Calculated properties

Compound & Case & Functional & Remark & Infrared intensity (per cell, field normal to the surface) [km/mol] \\
\hline
alpha-cristobalite SiO2 (101) surface carrying 4.9 × 10¹⁴ single silanols/cm² & band of the C-C stretch of CH3 bonded to C (mixed with the rock of CH3 bonded to C; one mode per cell) at the reacting site before the step O-Ru(EtCp)* + N2H4 → O-Ru(NHNH2)* + EtCpH (earlier: Ru(EtCp)(dmpd) binds at O-H and loses dmpd as Hdmpd; dmpd = 2,4-dimethylpentadienyl), lateral cell size 1.6 nm² & rev-vdW-DF2 & not checked against measurements & 0.0 \\
Si(110) slab with H atoms on the remaining surface sites & band of the torsion of SiH bonded to Si (mixed with the bend of H bonded to two Si; one mode per cell) at the reacting site after the step SiH2Cl* → SiH* + HCl(g) (at two bonded surface atoms (Si-SiH2Cl and Si-H)), lateral cell size 1.3 nm² & DFT (PBEsol) & not checked against measurements; the product may have lower forms & 0.7 \\